| crystal | symmetry | system | method | ΔV on adding one Ne atom [Å3] | change in total cell magnetisation on addition of one neon atom [μB] |
|---|---|---|---|---|---|
| Al8Ge | I4/mmm | interstitial Ne | DFT-r2SCAN | 42.4 | 0.00 |
| orthorhombic Zn$_{2}$HgO$_{3}$ | Fdd2, orthorhombic | $\mathrm{Ne_{i}}$ | DFT-r2SCAN | 11.9 | 0.00 |
| hexagonal Ga$_{12}$Pt$_{7}$Sr$_{2}$ | P-6, hexagonal | $\mathrm{Ne_{i}}$ | DFT-r2SCAN | 30.8 | 0.00 |
| orthorhombic Co$_{6}$FeMn | Amm2, orthorhombic | $\mathrm{Ne_{i}}$ | DFT-r2SCAN | 19.6 | 0.14 |
| orthorhombic Co$_{2}$FeB | Pnma, orthorhombic | $\mathrm{Ne_{i}}$ | DFT-r2SCAN | 17.0 | 0.53 |
| triclinic Ni$_{8}$GeSi$_{7}$ | P-1, triclinic | $\mathrm{Ne_{i}}$ | DFT-r2SCAN | 19.1 | 0.00 |